DD-r2SCANH run on CsCdInBr2Cl4 (#5) finished: calculated Eg^dir = 6.437 eV
hybrid DFT (HSE06) run on AlSiP (P3m1) finished: calculated Eg^dir = 2.709 eV
GW (G₀W₀@r2SCAN) run on ordered Hg0.2Zn0.8Te (#44) finished: calculated Eg^dir = 1.752 eV
hybrid DFT (HSE06) run on Ag2CdTiS2Te2 (#42) finished: calculated Eg^dir = 1.185 eV
DD-r2SCANH run on SrSWO6 (#143) finished: calculated Eg^dir = 6.043 eV
DFT-PBEsol run on AlBN2 (#160), +1.5% axial strain in the [0001] direction finished: calculated Eg^dir = 3.570 eV
evGW0@r2SCAN run on half-Heusler ZrNiGe finished: calculated Eg^dir = 1.880 eV
hybrid DFT (HSE06) run on Ba2SH2 (#139) finished: calculated Eg^dir = 3.383 eV
hybrid DFT (HSE06) run on K2GaF5 (#123) finished: calculated Eg^dir = 7.951 eV, Hill-averaged shear modulus GH = 11.62 GPa, Young's modulus (Voigt–Reuss–Hill average) = 30.24 GPa, C11 = 42.87 GPa, C12 = 4.80 GPa, C13 = 12.29 GPa
hybrid DFT (HSE06) run on ordered In0.6Ga0.4P0.6As0.4 (#44) finished: calculated Eg^dir = 1.144 eV
DD-r2SCANH run on ordered Mg0.5Zn0.5S0.75Te0.25 (#38), at a pressure of 2 GPa finished: calculated Eg^dir = 2.694 eV
hybrid DFT (HSE06) run on Ca4GeSe5 (#79) finished: calculated Eg^dir = 2.961 eV